First-principles data

PBE run on hexagonal Gd₂O₃(0001), 6.0 Å thick film finished: mean distance to the nearest neighbour = 2.330 Å, distance between the film's outermost nuclei = 4.272 Å, shortest distance between two atoms = 2.256 Å
PBEsol run on Al₄BSb₅(100) (Imm2), 4.2 Å thick film finished: mean distance to the nearest neighbour = 2.463 Å, distance between the film's outermost nuclei = 2.976 Å, shortest distance between two atoms = 2.197 Å
PBEsol run on Li2GaPTe, (110) film, about 10 Å thick (on the ordered crystal's own axes), with Na for the outermost Li finished: mean distance to the nearest neighbour = 2.524 Å, height between the outermost atoms = 9.627 Å, distance from a replaced site to the nearest atom of the rest of the film = 2.598 Å
LDA run on LiSi2N3 (Cmc21), (110) surface, 13.7 Å film finished: mean distance to the nearest neighbour = 1.741 Å, distance between the film's outermost nuclei = 12.30 Å, shortest distance between two atoms = 1.635 Å
PBEsol run on ordered In₀.₄Ga₀.₆As(100) (I4̄m2), 6.2 Å thick film finished: mean distance to the nearest neighbour = 2.499 Å, distance between the film's outermost nuclei = 4.709 Å, shortest distance between two atoms = 2.452 Å
PBE run on Sn₄CuPd₃(101̄0) (P3̄m1), 3.6 Å thick film finished: mean distance to the nearest neighbour = 2.601 Å, distance between the film's outermost nuclei = 2.428 Å, shortest distance between two atoms = 2.582 Å
PBEsol run on AlV₂C MAX phase(112̄0), 5.8 Å thick film finished: mean distance to the nearest neighbour = 2.116 Å, distance between the film's outermost nuclei = 4.436 Å, shortest distance between two atoms = 1.920 Å
PBEsol run on rhombohedral Bi (R-3m), (11-20) surface, 6.8 Å film finished: mean distance to the nearest neighbour = 2.927 Å, distance between the film's outermost nuclei = 4.276 Å, shortest distance between two atoms = 2.843 Å
PBE run on Cd2SeTe (P3m1), (11-20) surface, 6.8 Å film finished: mean distance to the nearest neighbour = 2.684 Å, distance between the film's outermost nuclei = 5.081 Å, shortest distance between two atoms = 2.609 Å
PBEsol run on Ag, (001) film, about 8 Å thick, with Pd for the outermost Ag finished: mean distance to the nearest neighbour = 2.762 Å, height between the outermost atoms = 5.760 Å, distance from a replaced site to the nearest atom of the rest of the film = 2.762 Å
PBEsol run on ordered In₀.₅Ga₀.₅P(100) (Pmn2₁), 8.0 Å thick film finished: mean distance to the nearest neighbour = 2.374 Å, distance between the film's outermost nuclei = 6.648 Å, shortest distance between two atoms = 2.299 Å
rev-vdW-DF2 run on 2H-WS₂, ultrathin sheet, 3-layer finished: mean distance to the nearest neighbour = 2.416 Å, height between the outermost atoms = 15.58 Å, mean spacing of the layers = 6.214 Å
PBE+D3(BJ) run on SnPbBr₆ (R3), ultrathin sheet, 1 monolayer finished: mean distance to the nearest neighbour = 2.693 Å, height between the outermost atoms = 3.123 Å, lattice constant a = 7.196 Å
PBE run on MoP (P-6m2), (11-20) surface, 6.5 Å film finished: mean distance to the nearest neighbour = 2.412 Å, distance between the film's outermost nuclei = 5.117 Å, shortest distance between two atoms = 2.377 Å
PBEsol run on Ta₂FeO₆(100) (P4₂/mnm), 9.6 Å thick film finished: mean distance to the nearest neighbour = 1.924 Å, distance between the film's outermost nuclei = 9.260 Å, shortest distance between two atoms = 1.851 Å
r2SCAN run on SiGe5P6, sheet finished: mean distance to the nearest neighbour = 2.319 Å, height between the outermost atoms = 4.831 Å, lattice constant a = 3.602 Å, lattice constant b = 21.14 Å, mean distance from Ge to its 4 nearest neighbours = 2.368 Å, mean distance from Si to its 4 nearest neighbours = 2.306 Å
PBE run on HfC, (110) film, about 10 Å thick, with Zr for the outermost Hf finished: mean distance to the nearest neighbour = 2.234 Å, height between the outermost atoms = 8.038 Å, distance from a replaced site to the nearest atom of the rest of the film = 2.198 Å
PBEsol run on FeCrAs₂(010) (Pmc2₁), 18.1 Å thick film finished: mean distance to the nearest neighbour = 2.331 Å, distance between the film's outermost nuclei = 16.78 Å, shortest distance between two atoms = 2.255 Å
PBE run on FeNi(112̄0) (R3̄m), 5.0 Å thick film finished: mean distance to the nearest neighbour = 2.431 Å, distance between the film's outermost nuclei = 3.711 Å, shortest distance between two atoms = 2.405 Å
LDA run on rutile VO2 (P42/mnm), (001) surface, 4.1 Å film finished: mean distance to the nearest neighbour = 1.801 Å, distance between the film's outermost nuclei = 2.636 Å, shortest distance between two atoms = 1.795 Å
PBE+D3(BJ) run on BiSbSeTe2 (R3m), sheet, 1 layer finished: mean distance to the nearest neighbour = 3.010 Å, height between the outermost atoms = 7.180 Å, lattice constant a = 4.217 Å
PBE run on Na6SiTe (P-6m2), (11-20) surface, 13.3 Å film finished: mean distance to the nearest neighbour = 3.008 Å, distance between the film's outermost nuclei = 12.53 Å, shortest distance between two atoms = 2.911 Å
r2SCAN run on ZnMg₅O₆(100) (C2/m), 6.3 Å thick film finished: mean distance to the nearest neighbour = 2.090 Å, distance between the film's outermost nuclei = 4.312 Å, shortest distance between two atoms = 2.075 Å
PBEsol run on NiCoB₂(010) (Amm2), 5.7 Å thick film finished: mean distance to the nearest neighbour = 1.903 Å, distance between the film's outermost nuclei = 4.174 Å, shortest distance between two atoms = 1.747 Å